First-principles data

cubic LaTe(100)/cubic ZrN(100) interface by r²SCAN+rVV10 → interface separation energy 1.23 J/m2, shortest nearest-neighbour distance across the interface 2.76 Å, contact potential difference Φ(film) − Φ(substrate) 0.696 eV